amorphous Al2O3 with 7.2 OH per nm², reaction O-H* + WOCl4 → O-WOCl3* + HCl, 1.11 nm² cell / HSE06-D3(BJ)//r2SCAN+rVV10 (remark: r2SCAN+rVV10 missed its lab check on barriers; a higher saddle may lie on the way; one patch of a glass that a learned potential made; other bonds change too; the slab has a lower form) / TS energy relative to separated reactants: -1.50 eV